bare β-Ga2O3 (010) surface, C atom (in C2H5; bonded to 3 H and C) of reacted ZnEt2 (split into C2H5Zn (on Ga and O) and C2H5 (on Ga)), adsorbed at an areal density of 0.73/nm² | HSE06 ΔSCF on r2SCAN+rVV10 geometries (remark: its lab check passed, but had no case like this; the surface is metastable, as it has a lower form; other products may be lower) | binding energy Eb of the carbon 1s level with respect to the vacuum level of the surface without adsorbates (calibrated to one measured line): 290.61 eV
substrate-free film of 6 cation layers cut parallel to (0001) from a wurtzite-type AlN crystal (P63mc), 2×2 cell, with 1 × (Cl⁻ added on the positive face and H⁺ added on the negative face) per 33 Å² cell, faces named by its polarization as cut | PBEsol on r2SCAN+rVV10 geometries (remark: not checked against measurements; the film left that phase as it relaxed, and what it became depends on the search) | surface excess energy per unit area relative to the parent crystal and gaseous HCl at 0 K, averaged over both sides: 1.613 J m-2 | total energy minus the energies of bulk wurtzite (B4, P63mc) and isolated HCl at 0 K: 279.6 meV per cation
ordered Mg0.125Zn0.875Se (space group #216), As substituting for Zn (As_{Zn}), ordered alloy, Wyckoff position 4b, coordinated by 4 Se at an average distance of 2.47 Å | r2SCAN with HSE06 band edges | ZPL energy for hole capture by the 0 charge state: 1.74 eV | relaxation energy for hole capture in charge state 0: 0.76 eV | average phonon energy for hole capture in charge state 0: 12 meV | lower limit on the Huang–Rhys factor for hole capture by a center of charge 0: 61.4 | classical barrier height Eb for nonradiative h⁺ capture at q = 0: 0.32 eV | emission FWHM at room temperature for hole capture in charge state 0: 0.47 eV
threefold-coordinated (sp²) amorphous BN, reaction B-N + HCl → B-Cl + H-N of one molecule with one B-N bond, single typical site: bond length 1.44 Å, B under attack with 3 N neighbors, departing N with 3 B neighbors and angles to the bond of 110° and 119° | rev-vdW-DF2 on r2SCAN+rVV10 geometries (remark: not checked against measurements; the glass is a bond-switching model) | insertion energy of the intact molecule from the gas phase to a site beside the bond in the empty glass: 0.30 eV
N on O's site with added H near the interface of amorphous Al2O3 on ZnO(11-20), 2.3 Å from interface 1 on the ZnO side | HSE06 (remark: one site in one model; not checked against measurements) | binding energy (positive if bound) relative to interstitial H 5.5 Å into the ZnO, Fermi level at mid-gap of ZnO: 1.13 eV | Eb (positive = bound) vs. H_i at 5.5 Å depth in ZnO, EF = E_CBM of ZnO: 1.74 eV
amorphous phase of In-Ga-Zn-O with 1:1:2 cation stoichiometry, O atom (bonded to 3 In and 1 Zn; 3.14 Å from the defect) at interstitial H (charge -1; as H on metal; nearest metals Ga at 1.7 Å, Zn at 2.2 Å, In at 2.2 Å, Zn at 2.8 Å and In at 3.1 Å) | HSE06 on r2SCAN geometries (remark: such values missed their lab check; a learned potential made the glass; usually not the lowest form at this charge) | ¹⁷O quadrupolar coupling constant C_Q: 0.88 MHz
beta-Si3N4 (space group P63/m), Bi on Si's site, charge 0, spin 1/2, about Cs symmetry, nucleus: N with 2 Si at 1.67 to 1.69 Å and 1 Bi at 2.11 Å, with the most spin, mean of 2 alike | HSE06 (remark: this charge is never the stable one) | site-projected net spin of p character (PAW sphere): 0.160 electrons
pristine Ir(111) slab, band of the C-C stretch of CH3 bonded to C (one mode per cell) at the reacting site before the step Et* + H* → C2H6 (earlier: C2H6 dissociates at a bond to H), 1.0 nm² surface cell | PBEsol (remark: such values missed their lab check in r2SCAN+rVV10) | band position (harmonic approximation): 1023 cm^-1
cluster of 2 Mg atoms on α-cristobalite SiO2(101) terminated by 2.4 OSi(CH3)3 and 2.4 OH groups per square nanometer, lowest in energy among the heaped or upright isomers | r2SCAN+rVV10 (remark: an atom lies within the surface) | shortest intracluster Mg–Mg distance: 3.45 angstrom | min. distance to a surface hydrogen atom: 3.00 angstrom | overall charge state of the cluster from Bader charge analysis: 0.21 e | Hirshfeld-partitioned net spin moment on the supported cluster: 0.0 Bohr magnetons | E_adh (vs. isolated cluster at its as-adsorbed geometry, positive if bound): 0.31 eV
amorphous In-Ga-Zn oxide (In:Ga:Zn = 2:3:1), O atom (bonded to 1 In, 1 Ga and 1 Zn; 3.71 Å from the defect) at an O vacancy (charge +2; the missing O was bonded to 1 In and 2 Ga; nearest metals In at 1.9 Å, Ga at 2.5 Å, Ga at 2.6 Å, Ga at 3.0 Å and Ga at 3.3 Å) | HSE06 on r2SCAN geometries (remark: such values missed their lab check; a learned potential made the glass) | ¹⁷O quadrupolar coupling constant C_Q: 4.37 MHz
Cu (space group #225), interstitial H paired with Ir substituting for Cu, 108-site supercell, pair separation 4.00 Å, 1 common host neighbor, H coordinated by 6 Cu | PBEsol on rescaled r2SCAN geometries (remark: not checked against measurements) | binding energy Eb (positive values indicate an attractive interaction): 0.024 eV
F on N's site near the interface of Al2O3 on GaN(0001), 4.7 Å into the GaN from interface 1, the Ga face, (0001), of GaN against Al2O3 | HSE06 (remark: one site in one model; a metastable level; this method missed its lab check) | defect transition level (+2/+1) above EV of GaN: 2.77 eV | defect transition level (+1/0) above EV of GaN: 2.41 eV
F on O's site in amorphous In-Ga-Zn oxide (In:Ga:Zn = 1:3:2), at an O site originally bonded to Ga at 1.89 Å, Zn at 1.99 Å, Zn at 1.99 Å, Zn at 2.00 Å | HISS (remark: a learned potential made the glass; not checked against measurements; one site in one model; one of its charges may have a lower form; the ion has left its site, so it's more like an interstitial near a neutral vacancy; includes a lasting rearrangement of the glass) | trap depth Ec − Et (-/+): -0.45 eV
wurtzite GaN (space group P63mc), Fe on Ga's site next to Si on Ga's site, charge 0, C1 symmetry | PBEsol at r2SCAN's lattice | average distance between the defect Si atom and 4 neighboring N atoms: 1.785 angstrom
CH at Ni-terminated Ni2Si(100) (δ phase, b < a < c axis convention) precovered by 15.3 Si per nm², supercell area of 1.05 nm² | rev-vdW-DF2 | Bader charge on the adsorbate (net): -1.91 e | work function shift upon adsorption: -0.05 eV | highest-frequency harmonic mode of the adsorbate: 2982 cm^-1
fluorinated anatase TiO2(001), with 4.7 terminal F per nm², recoil ejection of Ti from the surface, titanium at a depth of 1.67 Å from the slab's highest atom, attached through 5 Ti–O bonds, recoiling perpendicularly outward, 0 K, 1.28 nm² cell | r2SCAN molecular dynamics (remark: not checked against measurements; the free atom's calculated spin isn't the real one's; from the kinematics of one elastic head-on hit from behind, so not a sputtering threshold) | lowest helium ion kinetic energy that can impart the threshold recoil: 55.2 eV | lowest neon ion kinetic energy that can impart the threshold recoil: 18.9 eV | lowest argon ion kinetic energy that can impart the threshold recoil: 15.9 eV | lowest krypton ion kinetic energy that can impart the threshold recoil: 17.0 eV | lowest xenon ion kinetic energy that can impart the threshold recoil: 20.1 eV | lowest primary electron energy able to impart the threshold recoil: 271 keV
zinc-blende ZnSe (space group F-43m), P on Se's site, net spin 1 μB at charge 0 and 0 μB at charge -1 | HISS (remark: from an extrapolated curve; such values missed their lab check) | ΔE_rel at q = 0, initial geometry q = -1: 0.38 eV | Huang–Rhys factor on the q = 0 potential energy surface, starting from the q = -1 structure: 22
rutile GeO2 (space group P42/mnm), vacancy of Ge next to interstitial H, charge -3, Cs symmetry | RPBE at r2SCAN's lattice | length of the defect's H-O bond: 0.994 angstrom | H...O separation between the hydrogen of the defect and the closest acceptor it points towards: 1.988 angstrom
OsSi (space group Pm-3m), free-standing 0.87 nm diameter [111] nanowire, 24 atoms per repeat, as Os12Si12, 300 K, current along the wire | PBEsol + non-self-consistent spin-orbit coupling on rescaled r2SCAN geometries (remark: not checked against measurements) | ballistic quantum conductance at ΔEF = -0.2 eV: 7.81 G₀ | ballistic quantum conductance at ΔEF = -0.1 eV: 8.11 G₀ | ballistic quantum conductance at ΔEF = +0.1 eV: 5.47 G₀ | ballistic quantum conductance at ΔEF = +0.2 eV: 4.64 G₀
bare SrO-terminated tetragonal SrTiO3(001) after adsorption of 2.5 HBr per nm², removal of one surface atom as SrBr2(g), 1.21 nm² supercell | r2SCAN+rVV10 (remark: not checked against measurements; an upper bound) | minimum removal energy over the sites sampled, any ligands coming from the surface: 4.49 eV
an N vacancy near the interface of Si3N4 on GaN(1-100), 1.3 Å into the amorphous Si3N4 from interface 2, at a site bonded to 3 Si | HSE06 (remark: one site in one model; shallow levels aren't counted; the defect moves or rebonds away from this site) | equilibrium charge state with EF = E_VBM of GaN: 3 e | stable charge state for the Fermi level at the GaN conduction band minimum: 1 e
nitrided SiO2/4H-SiC(11-20), added C atom (bonded to 1 O at 1.41 Å, 2 N at 1.53 to 1.55 Å and 1 C at 1.58 Å; 0.9 Å into the 4H-SiC from the interface) at C on Si's site (charge 0; 0.9 Å into the 4H-SiC from the interface) in a stack | HSE06 ΔSCF (remark: atoms' shifts narrowly missed their lab check; one small model of the interface) | EB(C 1s) − ⟨EB⟩(C 1s inside defect-free 4H-SiC): 6.10 eV
fourth transition state in the aqueous cleavage of the Si-N bond of Si(NHSiH3)(NH2)2-NHSiH3 (a cluster model of silicon nitride) by HF with H3PO4, 3 further explicit waters, etchant at 1 mol/L, its parts already together, associative path; at this point: Si-N breaks | B3LYP-D4/C-PCM | Si–N distance to the leaving group: 2.755 angstrom | abs(ν_imag): 95 cm^-1
cyclo-C(CH2CH3)CH2CH2CH2CH adsorption structure on RuAl(110) with Al/Ru surface termination | rev-vdW-DF2 | shortest C–Ru bond length between adsorbate and surface: 2.24 angstrom | shortest H–Ru bond length between adsorbate and surface: 2.00 angstrom | length of the longest C-C bond within the adsorbed species: 1.54 angstrom | r(C–H) within the adsorbate: 1.14 angstrom
a-Ta2O5 functionalized with OH at 4.7 groups/nm², surface O atom (bonded to 2 Ta, and to Ti of the adsorbate; 2.6 Å below the adsorbate-free surface's top heavy atom) beside the adsorbed product of the step O-Ti(OiPr)3* + H2O → O-Ti(OH)(OiPr)2* + iPrOH (earlier: Ti(OiPr)4 binds at O-H and loses OiPr as iPrOH), adsorbed at an areal density of 0.79/nm² | r2SCAN on r2SCAN+rVV10 geometries (remark: one small patch, and a learned potential made the glass; the surface is metastable, as it has a lower form; the product may have lower forms) | Bader charge on O in the ground state: -1.18 e | q_Bader(O) with the core hole (hole charge included): -0.73 e
YAG (Y3Al5O12), Pd substituting for Al (Pd_{Al}), 16a site, CN = 6 (O), d_avg = 1.92 Å | r2SCAN with HSE06 band edges (remark: less sure for a partly filled d or f shell; the host's gap may be too narrow) | trap level Et − Ev (0/+): 3.04 eV | donor ionization energy (0/+): 3.21 eV | acceptor ionization energy (-/0): 3.55 eV | trap depth Ec − Et (-/0): 2.70 eV
GaF3(01-12) plus one GaF3 unit, ligand transfer F* + HCl → Cl* + HF, which hands Cl to the added Ga atom (originally bonded to 6 F), 2.01 nm² supercell | r2SCAN+rVV10 | ZPVE correction to the adsorption energy before reaction: 0.05 eV
hydroxylated m-ZrO2(-111) at a bridging OH coverage of 4.5 nm⁻², surface O atom (bonded to H and Zr, and to Zr of the adsorbate; 0.2 Å above the adsorbate-free surface's top heavy atom) beside the adsorbed product of the step (O)2Zr(NEtMe)2* + H2O → (O)2Zr(NEtMe)(OH)* + HNEtMe (earlier: Zr(NEtMe)4 binds at O-H and loses NEtMe as HNEtMe, then the grafted group loses NEtMe as HNEtMe to another O-H), adsorbed at an areal density of 0.75/nm² | HSE06 ΔSCF on r2SCAN+rVV10 geometries (remark: its lab check passed, but had no case like this; the product may have lower forms) | binding energy Eb of the oxygen 1s level with respect to the vacuum level of the surface without adsorbates (calibrated to one measured line): 536.11 eV | O 1s relative binding energy (substrate line set to zero): 1.47 eV
gaseous SeHEt, name: ethylhydridoselenium | binary-encounter-Bethe (BEB) theory on G0W0 levels//ωB97X-D3(BJ) (remark: not checked against measurements) | electron energy at the ionization cross section maximum: 64 eV
Si3H8* dissociation into SiH3SiH2* + SiH3* on the silicon-terminated (210) surface of HfSi (b < c < a setting) | harmonic transition-state theory on RPBE//rev-vdW-DF2 (remark: an adsorbate has partly split) | log₁₀ of the forward rate constant kf (s⁻¹) at 200 °C: 11.5 | log₁₀ of the forward rate constant kf (s⁻¹) at 300 °C: 11.7 | log₁₀ of the forward rate constant kf (s⁻¹) at 400 °C: 11.8 | log₁₀(k_−1/s⁻¹), reverse step, per site with θ = 1 for each reacting adsorbate, T = 300 °C: 7.0
bare In0.5Ga0.5As (110) substrate, O atom (bonded to Ru, and to As and In of the surface) of intact adsorbed RuO4, adsorbed at an areal density of 0.69/nm² | HSE06 ΔSCF on r2SCAN+rVV10 geometries (remark: not checked against measurements; the alloy is an ordered stand-in; a bond of the surface opens; less sure, as electrons probably drifted into a level that the hole pulls down) | chemical shift ΔEb of the oxygen 1s binding energy relative to oxygen bonded to ruthenium in RuO4 vapour: -3.35 eV
zinc blende InP (space group #216), O–H complex (O_{P}–H_{i}), charge +2, Cs symmetry, local vibrational mode: the 4th highest of 5, in a phonon gap | r2SCAN (remark: its lab check passed, but had no case like this; the structure may be metastable in r2SCAN) | harmonic wavenumber ν̃: 216 cm^-1 | harmonic vibrational frequency with ¹⁸O substituted for ¹⁶O at the defect O atom: 207 cm^-1